First-principles data

beta-Si3N4 (space group P63/m), vanadium (V, which isn't a vacancy) on Si's site, net spin 2 μB at charge -1 and 3 μB at charge -2 by DFT-r2SCAN => configuration-coordinate difference ΔQ between the q = -1 and q = -2 equilibrium geometries 1.06 amu^½ Å, largest shift in atomic position between the relaxed -1 and -2 charge states 0.11 Å